Relaxed structures from a DFT study of these cases:
- an inhibitor layer of butanethiol (bound by BuSH → C4H9S* + ½ H2) on W(110), with half a layer of O in threefold hollows (2×1)
- a full inhibitor layer of butanethiol (bound by BuSH → C4H9S* + ½ H2) on W(110), with half a layer of O in threefold hollows (2×1)

They can include metastable forms and reference structures, such as a clean host or a free molecule. Learned potentials proposed many of the starting structures, and made any amorphous part.

A slab (O12W96), relaxed in r2SCAN+rVV10 with the first 48 atoms held:
108
Lattice="13.7798 0 0 -3.9889 12.308 0 0 0 27.5" pbc="T T F"
W 4.714 0.513 6
W 11.604 0.513 6
W 0.363 1.538 6
W 7.253 1.538 6
W 2.901 2.564 6
W 9.791 2.564 6
W 5.439 3.59 6
W 12.329 3.59 6
W 1.088 4.615 6
W 7.978 4.615 6
W 3.626 5.641 6
W 10.516 5.641 6
W -0.725 6.667 6
W 6.165 6.667 6
W 1.813 7.692 6
W 8.703 7.692 6
W -2.538 8.718 6
W 4.351 8.718 6
W 0 9.744 6
W 6.89 9.744 6
W 2.538 10.77 6
W 9.428 10.77 6
W -1.813 11.795 6
W 5.077 11.795 6
W 0 0 8.235
W 6.89 0 8.235
W 2.538 1.026 8.235
W 9.428 1.026 8.235
W 5.077 2.051 8.235
W 11.967 2.051 8.235
W 0.725 3.077 8.235
W 7.615 3.077 8.235
W 3.264 4.103 8.235
W 10.154 4.103 8.235
W -1.088 5.128 8.235
W 5.802 5.128 8.235
W 1.45 6.154 8.235
W 8.34 6.154 8.235
W 3.989 7.18 8.235
W 10.879 7.18 8.235
W -0.363 8.205 8.235
W 6.527 8.205 8.235
W 2.176 9.231 8.235
W 9.066 9.231 8.235
W -2.176 10.257 8.235
W 4.714 10.257 8.235
W 0.363 11.282 8.235
W 7.253 11.282 8.235
W 4.696 0.516 10.459
W 11.587 0.515 10.459
W 0.349 1.544 10.5
W 7.239 1.543 10.5
W 2.883 2.567 10.46
W 9.773 2.566 10.459
W 5.426 3.596 10.5
W 12.316 3.595 10.499
W 1.069 4.618 10.459
W 7.959 4.618 10.459
W 3.613 5.647 10.5
W 10.502 5.647 10.499
W -0.743 6.67 10.459
W 6.146 6.669 10.46
W 1.8 7.698 10.5
W 8.69 7.698 10.499
W -2.556 8.721 10.459
W 4.334 8.72 10.46
W 6.876 9.749 10.5
W -0.013 9.75 10.5
W 2.521 10.772 10.46
W 9.411 10.772 10.459
W -1.826 11.801 10.5
W 5.064 11.8 10.499
W 6.774 0.043 12.662
W 13.664 0.042 12.661
W 2.568 1.008 12.712
W 9.459 1.008 12.712
W 4.961 2.092 12.661
W 11.85 2.094 12.661
W 0.755 3.06 12.713
W 7.645 3.059 12.713
W 3.146 4.144 12.662
W 10.036 4.146 12.661
W -1.058 5.111 12.712
W 5.832 5.111 12.713
W 1.334 6.196 12.662
W 8.224 6.195 12.661
W 4.019 7.162 12.714
W 10.909 7.163 12.712
W -0.478 8.248 12.66
W 6.411 8.248 12.662
W 2.206 9.214 12.712
W 9.097 9.213 12.712
W -2.292 10.299 12.662
W 4.598 10.299 12.662
W 0.394 11.267 12.713
W 7.284 11.265 12.713
O 0.906 1.341 13.853
O 7.799 1.342 13.854
O -0.906 3.393 13.853
O 5.983 3.392 13.853
O 4.172 5.444 13.854
O 11.06 5.445 13.853
O 2.355 7.495 13.854
O 9.247 7.496 13.852
O 0.545 9.547 13.853
O 7.436 9.547 13.853
O -1.268 11.598 13.853
O 5.622 11.599 13.853
